DFT results

bcc Mo Σ13 (510)[001] symmetric tilt grain boundary containing Nb, substituting for Mo 2.2 Å from the boundary plane, one solute atom per 0.76 nm² by r2SCAN (remark: this method missed its lab check) -> E_seg vs. substitutional solute in bulk Mo (E_seg < 0: segregation favored) 0.00 eV